Simulation summary

Compound & Space group & Theory & Surface formation energy [J m-2] \\
\hline
(10$\bar{1}$1) PrPtSb surface & P$\bar{6}$m2, #187 & r2SCAN & 0.86 \\